[DD-r2SCAN] β-Ga2O3, C dopant on an O site next to a Si dopant on a Ga site (C(O)–Si(Ga)), ground-state configuration in each charge state (remark: its two charges lie on unlike sites or axes; not checked against measurements): (-/0) level relative to the valence band maximum = 4.56 eV, pressure derivative of the (0/-1) level position above the valence-band maximum = 22 meV/GPa, rate of change with pressure of E_C − E_T for the (0/-1) level = 23 meV/GPa